Calculated properties

the gas-phase dissociative electron attachment e⁻ + Hf(allyl)(NMe2)3 → Hf(allyl)(NMe2)2 + NMe2⁻ / ωB97M-V//ωB97X-D3(BJ) (remark: not checked against measurements) / thermodynamic threshold energy at 0 K: 3.12 eV
Al(CH3)3 adsorbed on Rh(111) precovered with 2.5 Me-amd per nm², 1.57 nm² cell, Me-amd: N,N'-dimethylacetamidinate / r2SCAN+rVV10//rev-vdW-DF2 (remark: the same calculation in rev-vdW-DF2 missed its lab check on clean surfaces; an adsorbed state may be short-lived; the slab's lower magnetic state isn't used; the clean surface's cell may differ in width) / adsorption energy difference from the bare surface (positive if weaker): 0.60 eV
a 2-atom Pt cluster on monolayer MoTe2, lowest form found, unreacted with the surface / r2SCAN+rVV10 (remark: this method missed its lab check) / per-atom dissociation energy of the supported cluster into isolated adatoms: -0.02 eV / adatom detachment energy (one atom, final state an isolated adatom): -0.04 eV / formation energy per atom with respect to bulk metal: 2.51 eV / E$_b$ = (E$_{slab}$ + n E$_{atom}$ − E$_{cluster}$/slab)/n: 3.60 eV
amorphous Ga-Zn mixed oxide with a molar Ga-to-Zn ratio of 2:1, Ga atom (bonded to 4 O; 3.90 Å from the defect) at interstitial H (charge +1; as a hydroxyl; nearest metals Zn at 2.3 Å, Ga at 2.4 Å, Ga at 2.9 Å, Zn at 3.0 Å and Ga at 3.1 Å) / r2SCAN meta-GGA (remark: such values missed their lab check; a learned potential made the glass; includes a lasting rearrangement of the glass) / C_Q(⁷¹Ga): 22.4 MHz / asymmetry η$_Q$ of the quadrupole coupling tensor: 0.04
(0001) surface of β-Si$_3$N$_4$ terminated by NH$_2$ (6.0 nm⁻²) and NH (6.0 nm⁻²), etch step (*N)2(*NH)Si(CF3) + H2O(g) → (*N)2(*NH)Si(OH) + CHF3(g) (H2O replacing CF3), 1.50 nm² slab model / r2SCAN+rVV10 / computed thin-slab energy gap before the reaction step, taking surface states into account: 4.00 eV / computed gap between the highest occupied and lowest unoccupied levels of the thin slab, surface states included, after the step and loss of any gaseous product: 3.91 eV
gas-phase formation of B(OH)$_3$ and HBr from BBr(OH)$_2$ and H$_2$O by protonolysis / transition-state theory with Eckart tunneling on PBE0-D3(BJ)//ωB97X-D3(BJ) (remark: the same calculation in ωB97M-V missed its lab check on rates) / log10 k$_{HPL}$ at 100 °C (k in cm³/molecule/s): -17.3 / log10 k$_{HPL}$ at 200 °C (k in cm³/molecule/s): -16.4 / log10 k$_{HPL}$ at 300 °C (k in cm³/molecule/s): -15.8 / log10 k$_{HPL}$ at 400 °C (k in cm³/molecule/s): -15.4
adsorbate-free rutile-type TiO$_2$(110), ordered monolayer of the amine C4H11N (R-NH2 → RNH2*, R = butyl), surface density 2.61 molecules per nm², 1 in each cell / rev-vdW-DF2 (remark: this kind of calculation missed its lab check; sensitive to the slab's thickness; such changes were mostly too negative) / coating-induced work function change Δφ from the vacuum level shift under flat-band conditions: -1.98 eV
HfO$_2$(-111) (monoclinic), bare then modified, O ⟶ 2 Br at 3.1 nm⁻², recoil ejection of Hf from the surface, kick along the outward normal to the Hf atom, which has 5 Hf-O and 2 Hf-Br bonds to the surface and lies 2.43 Å below the highest atom, 1.31 nm² cell at 0 K, one trajectory after a recoil of 18.24 eV, the departing fragment being the kicked atoms with any ligands that hung on them, less any that have broken away / r2SCAN molecular dynamics (remark: may be off, as the trajectory didn't conserve energy well) / total on-site magnetic moment of the departing fragment's atoms at 172.72 fs: 0.00 μB / total on-site magnetic moment of the departing fragment's atoms at 271.72 fs: 0.00 μB / total on-site magnetic moment of the departing fragment's atoms at 316.24 fs: 0.00 μB / total on-site magnetic moment of the departing fragment's atoms at 365.6 fs: 0.00 μB
amorphous Zr$_2$Al$_2$O$_7$ network, reaction Al-O + H2 → Al-H + H-O of one molecule with one Al-O bond, attack at Al with 4 O nearest neighbors, breaking a typical 1.73 Å bond to O, which has 2 Al and 1 Zr neighbors and bond angles of 117° and 130° with that bond / PBE0-D3(BJ) on r2SCAN+rVV10 geometries (remark: a learned potential made the glass) / computed gamma-point energy gap of the simulation cell before exposure to the molecule: 6.10 eV / computed reactant-state energy gap of the cell at the Gamma point (molecule alongside): 6.02 eV
gaseous GaCl3(py), name: trichloro(pyridine)gallium / binary-encounter-Bethe (BEB) theory on Hartree-Fock orbitals with an ωB97M-V threshold (remark: not checked against measurements) / electron-impact total ionization cross section (TICS) at 12 eV: 0.348 Å²
amorphous In-Ga mixed oxide with a molar In-to-Ga ratio of 2:1, Ga atom (bonded to 4 O; 3.70 Å from the defect) at interstitial H (charge -1; as H on metal; nearest metals In at 1.9 Å, In at 2.3 Å, Ga at 3.0 Å, Ga at 3.1 Å and In at 3.2 Å) / LAK on r2SCAN geometries (remark: such values missed their lab check; a learned potential made the glass; usually not the lowest form at this charge; the sign means little, as η is near 1) / C_Q(⁷¹Ga): -13.9 MHz
O-covered Ir(111) (0.25 ML, fcc sites, 2×2), N atom (bonded to 2 H and C, and to Ir of the surface; donating 2 H bonds to O) of intact adsorbed tBuNH2, θ = 0.98 nm⁻² / PBEsol ΔSCF on r2SCAN+rVV10 geometries (remark: its lab check passed, but had no case like this) / BE(N 1s) relative to the Fermi edge with single-line experimental calibration: 399.33 eV
interstitial O near the interface of SiO2 on the polar faces of 4H-SiC, 3.1 Å into the amorphous SiO2 from interface 1, the Si face, (0001), of 4H-SiC against SiO2, bonded to 1 O + 1 Si at charge 0, bonded to 2 Si at charge -2 / HISS (remark: one site in one model; a metastable level in HSE06; the same calculation in HSE06 missed its lab check) / E(0/-1) − E$_V$ in terms of the 4H-SiC valence band edge: 2.20 eV / E(-1/-2) − E$_V$ in terms of the 4H-SiC valence band edge: 1.38 eV
HI* → H* + I* on Si-terminated CoSi$_2$(111) with 7.2 I/nm² preadsorbed, lateral cell area: 1.12 nm² / harmonic transition-state theory on RPBE//rev-vdW-DF2 / log₁₀(k_−1/s⁻¹), reverse step, per site with θ = 1 for each reacting adsorbate, T = 300 °C: 9.3 / decadic logarithm of the reactive sticking coefficient at 300 °C in the absence of blocking by the layer: -5.7
oxidation of the Ge–Si bond in GeH(SiH$_3$)$_2$-SiH$_3$ (a cluster model of SiGe) by aqueous H$_2$O$_2$ in the presence of NH$_3$, 1 mol dm⁻³ preassociated etchant, 3 further water molecules treated explicitly, oxidation in more than one elementary step / LC-ωPBE-D3(BJ)/SMD//B3LYP-D4 (remark: this method missed its lab check) / G(reactant complex) − G(separated reactants) at 25 °C: 31.9 kJ/mol / Gibbs free energy of the first transition state (Si-O bond formation) relative to the separated reactants at 25 °C: 60.7 kJ/mol / ΔG of the pre-cleavage intermediate measured from the separated reactants at 25 °C: 53.8 kJ/mol / Gibbs energy of the second transition state relative to the separated reactants (Ge-O forms, Ge-Si breaks, O-O breaks and 2 H transfers, 25 °C): 105.4 kJ/mol / free energy of the product complex with respect to the isolated reactants at 25 °C: -376.8 kJ/mol
CH$_3$C(C)NC on Al/Co-terminated CoAl(110) in the presence of preadsorbed iodine (2.2 × 10¹⁴ atoms/cm²), lateral cell area: 0.91 nm² / RPBE//rev-vdW-DF2 (remark: the same calculation in rev-vdW-DF2 missed its lab check on clean surfaces) / ΔE$_f$ (vs. CH$_4$(g), NH$_3$(g), H$_2$(g)): 5.93 eV
4H-SiC (P63mc), Si on C's site next to Si on C's site, 4H polytype, charge 0, Cs symmetry, local vibrational mode: the 3rd highest of 5, in a phonon gap / RPBE at r2SCAN's lattice (remark: its lab check passed, but had no case like this) / harm. freq.: 659 cm-1
amorphous In-Ga-Zn oxide (In:Ga:Zn = 4:1:1), Zn atom (bonded to 5 O; 3.50 Å from the defect) at interstitial H (charge +1; as a hydroxyl; nearest metals In at 2.5 Å, In at 2.6 Å, In at 2.6 Å, In at 2.7 Å and Ga at 2.8 Å) / LAK on r2SCAN geometries (remark: such values missed their lab check; a learned potential made the glass; the sign means little, as η is near 1) / C_Q (e²qQ/h) of ⁶⁷Zn: -18.8 MHz
the reaction Zr(CH3)2Cp2* → Zr(CH2)(CH3)Cp2* + H* on Al-terminated D023-ZrAl3(110) / harmonic transition-state theory on r2SCAN+rVV10//rev-vdW-DF2 (remark: the same calculation in rev-vdW-DF2 missed its lab check on barriers; the barrier may be too low, as DFT didn't follow the whole path) / log10(k$_1$/s⁻¹), forward step, T = 200 °C: 3.0 / log10(k$_1$/s⁻¹), forward step, T = 300 °C: 4.8 / log10(k$_1$/s⁻¹), forward step, T = 400 °C: 6.0 / log₁₀(k_−1/s⁻¹), reverse step, per site with θ = 1 for each reacting adsorbate, T = 300 °C: -2.1 / log10 of the reaction probability per gas-surface collision at 300 °C: -6.6
GaAs, interstitial W atom (W$_\text{i}$), charge +3, spin 3/2, about Td symmetry, nucleus: Ga with 4 As at 2.43 to 2.51 Å, 4.73 Å from the atom with the most spin, mean of 12 alike / r2SCAN on HSE06 geometries (remark: the isotropic part lacks core polarization; in a test radical the isotropic part was over 25% off the all-electron value) / isotropic hyperfine parameter a(⁶⁹Ga): 3.65 MHz / axial hyperfine coupling constant b of ⁶⁹Ga (with A∥ = a + 2b): 0.50 MHz
C$_6$H$_6$ on the Si/Ti-terminated C54 TiSi$_2$(131) surface (a < b < c setting) / rev-vdW-DF2 / shortest C–Ti bond length between adsorbate and surface: 2.42 Å / longest C-C bond length in the adsorbate: 1.42 Å
reaction Ni(tmeda)Cl* → Ni(tmeda)* + Cl* on Al-terminated NiAl(100), tmeda: tetramethylethylenediamine / r2SCAN+rVV10//rev-vdW-DF2 (remark: this method puts whole depositions too far uphill) / ΔE$_{rxn}$ (species adsorbed separately): -0.02 eV
hexagonal BN, one layer thick, reaction ZnEt2 → ZnEt* + Et* (dissociative adsorption), lateral cell size 1.35 nm² / RPBE//r2SCAN+rVV10 (remark: r2SCAN+rVV10 missed its lab check on barriers) / forward barrier from the adsorbed state: 1.77 eV / ΔE‡ relative to separated reactants: 2.11 eV / activation energy of the backward reaction: 0.12 eV / overall reaction barrier, taken as the largest uphill energy difference from any earlier to any later state: 2.11 eV
wurtzite ZnS alloyed with Mg at 33.3% of the cation sites, no applied stress, one SQS realization with cell contents Zn$_{32}$Mg$_{16}$S$_{48}$ / HSE06 hybrid DFT (remark: this method missed its lab check) / computed band gap E$_g$ (counting any defect levels): 3.69 eV
a-InGaZnO (In:Ga:Zn = 2:1:3), Ga atom (bonded to 5 O at 1.81 to 2.24 Å), pristine, quenched model 5 / LAK on r2SCAN geometries (remark: such values missed their lab check; a learned potential made the glass) / C_Q(⁷¹Ga): -28.7 MHz
Al$_2$MgO$_4$ spinel (#227), Mn dopant on an Al site (Mn$_\text{Al}$), at the chemical-potential limit giving the lowest formation energy, Δμ(Mn) = -1.78 eV, Δμ(Al) = -4.75 eV (elemental references) / r2SCAN with HSE06 band edges (remark: not checked against measurements) / defect formation energy at the valence band maximum (q = +1): -3.02 eV / defect formation energy at the valence band maximum (q = 0): 0.36 eV / defect formation energy at the valence band maximum (q = -1): 4.83 eV / formation energy (E$_F$ = E$_g$/2): 0.36 eV
AlAs, Li dopant on an Al site (Li$_\text{Al}$) / DD-RSH-CAM / acceptor ionization energy (0/−): 0.52 eV / (0/−) acceptor level below the conduction band: 1.71 eV
the reaction Al(EtCp)(CH3)* → Al(EtCp)* + CH3* on Al-terminated Ni2Al3(10-11) / harmonic transition-state theory on RPBE//rev-vdW-DF2 (remark: an adsorbate's ring lies on the surface, and has nearly left its metal; the barrier may be too low, as DFT didn't follow the whole path) / log10(k$_1$/s⁻¹), forward step, T = 200 °C: 11.9 / log10(k$_1$/s⁻¹), forward step, T = 300 °C: 12.2 / log10(k$_1$/s⁻¹), forward step, T = 400 °C: 12.5
low quartz (SiO$_2$), interstitial K atom adjacent to a C dopant on an O site (K$_\text{i}$–C$_\text{O}$), ground-state configuration in each charge state / DD-r2SCAN (remark: the supercell may bias an open shell's anisotropy; not checked against measurements) / biaxial strain coefficient of the formation energy, (001) plane, tensile strain positive, charge state q = 0: -134 meV/% / strain derivative of the defect formation energy for uniaxial stress along [100] (tensile strain positive), charge state 0, minimum over defect orientations: -79 meV/% / highest slope of formation energy vs. tensile strain among defect orientations, uniaxial stress along [100], charge 0: -21 meV/%
Si (Fd-3m), interstitial Mg at the perfect screw dislocation, Burgers vector 1/2⟨110⟩, line along ⟨110⟩, core structure: glide set, reconstructed with a double period, one defect per 15.4 Å of line / r2SCAN meta-GGA (remark: this method missed its lab check; the clean core has a lower form, which was corrected for; an electronic state is unsure) / binding energy to the dislocation (positive = attractive) at a Fermi level 0.21 eV above the VBM: 1.07 eV / binding energy to the dislocation (positive = attractive) at a Fermi level 0.57 eV above the VBM: 1.61 eV
a Ga dangling bond (backed by three As) near the interface of Al2O3 on In0.5Ga0.5As(110), 1.2 Å into the In0.5Ga0.5As from interface 1, the upper (110) face of In0.5Ga0.5As against Al2O3, total charge +1, reaction: Ga-H → bare Ga + H in a nearby bond / r2SCAN + harmonic transition-state theory (remark: one path at one site in one model; the bonds that change differ from those named; only H's modes are counted; no tunnelling; not checked against measurements) / kinetic isotope effect on the reverse rate constant, k$_H$/k$_D$, at 125 °C: 2.0 / kinetic isotope effect on the reverse rate constant, k$_H$/k$_D$, at 400 °C: 1.7
Zn2SnO4 (P4122) with Ta on 12.5% of the Zn sites (3.1×10²¹ cm⁻³), periodic array of neutral dopants, site beside 6 O, at the undoped r2SCAN lattice, site symmetry 1, no spin-orbit coupling / LAK on r2SCAN geometries (remark: not checked against measurements; its carriers are neither clearly free nor bound) / computed Ē_IB,maj − E$_{VBM}$ of the lowest in-gap impurity band: 0.21 eV / computed bottom of the lowest majority-spin dopant-induced band in the gap, with respect to the VBM: 0.07 eV / computed top of the lowest majority-spin impurity band in the gap above the valence band edge: 0.33 eV / filling fraction of the lowest in-gap impurity band in the majority spin channel: 100 % / PDOS weight on Ta of the lowest majority-spin in-gap impurity state: 1 % / tantalum-neighbour weight of the lowest majority-spin impurity band in the gap: 9 %